NiTi₂O₅ in C2/c, #15 by r2SCAN+U => occupation n_3d per Ni atom 8.2, occupied Ni 3d band centre relative to the VBM -2.45 eV, occupation n_3d per Ti atom 1.9, occupied Ti 3d band centre relative to the VBM -3.62 eV, occupation n_2p per O atom 5.0, occupied O 2p band centre relative to the VBM -2.92 eV